Calculated properties

PBE predicts that tetragonal Ta4N5 in I4/m has a net moment of 0.00 μB/atom. r2SCAN+rVV10 gives triclinic CsNaPb2Se3 in P-1 a net moment of 0.00 μB/atom. r²SCAN predicts that tetragonal Mn2NiGa in I-4m2 has a net moment of 0.15 μB/atom. r²SCAN gives tetragonal SrCd2As2 in I4/mmm a net moment of 0.00 μB/atom.